Within DD-PBE0, F occupying the oxygen site in underdense a-InGaZnO4 (ρ = 4.75 g cm⁻³) (O site originally coordinated by Ga (1.82 Å) and two In (2.15 and 2.16 Å)) (remark: a learned potential made the glass; not checked against measurements; one site in one model) is found to have a Fermi level, counted upwards from the conduction band minimum, at which the ion takes two electrons and parts into a neutral O vacancy and a distant ion (charge +1) of -0.43 eV.
Within r2SCAN + transition-state theory, H at an interstitial site in amorphous In-Ga-Zn oxide (In:Ga:Zn = 5:1:3 at. ratio) (mean over samples) (remark: a learned potential made the glass; the activation energy is too high, to judge by measurements) is found to have a log10 defect diffusivity (cm²/s), 100 °C, EF at conduction band minimum, trapping at q = -1 of -18.8, a log10 defect diffusivity (cm²/s), 200 °C, EF at conduction band minimum, trapping at q = -1 of -15.1 and a log10 defect diffusivity (cm²/s), 300 °C, EF at conduction band minimum, trapping at q = -1 of -12.7.